DFT results

| crystal | space group | system | method | remark | result |
|---|---|---|---|---|---|
| Nb6RuSn | Pm-3 | - | OFR2 | - | heat of formation -0.19 eV/atom |
| AgSc3As2Se2 | P-4m2 | - | DFT (PBEsol) | - | bulk modulus B 56 GPa |
| BaAs2O4 | R-3m | - | rVV10 | - | theoretical smallest valence-to-conduction band gap at the same k-point 2.566 eV |
| ScGaAlN3 | I4mm | +4.5% biaxial strain in (110), no Poisson relaxation | hybrid DFT (HSE06) | - | theoretical smallest valence-to-conduction band gap at the same k-point 2.083 eV; strain energy per atom 56.34 meV/atom; average in-plane stress (tensile positive) 17.84 GPa |
| CaAl2B2O7 | R32 | under 2 GPa | HISS | - | theoretical band gap Eg 7.54 eV |
| YRu2Ga2C | P4/mmm | - | r2SCAN+SOC | - | heat of formation -0.48 eV/atom |
| CsMgZnBO3Br2 | R3 | - | mBEEF | - | orientationally averaged effective hole mass (harmonic average) 3.337 m₀ |
| HfZr3Ni2 | P4mm | - | PET-OMat-S (machine-learned potential) | without LO-TO splitting | ω_max(Γ) 209 cm^-1 |
| Pd3In2Ge | P6/mmm | - | hybrid DFT (HSE06) | - | heat of formation -0.47 eV/atom |
| Ba2AlSbO6 | Fm-3m | - | HISS+SOC | doubtful | orientationally averaged effective hole mass (harmonic average) 0.976 m₀ |
| TiV2Co6Sn3 | Immm | under 8 GPa | DFT (PBEsol) | - | theoretical band gap Eg 0.00 eV |
| Ba2Zn4Al2SiGe | Amm2 | ε_[001] = -2.25%, uniaxial | DFT (r2SCAN) | without LO-TO splitting | ω_max(Γ) 342 cm^-1 |